Computed values

We ran r2SCAN on Ni₄Ca₂GeSi₃ (P4̄m2) and found that its ε′(633 nm) is -8.0 and its ε_2 at 633 nm is 10.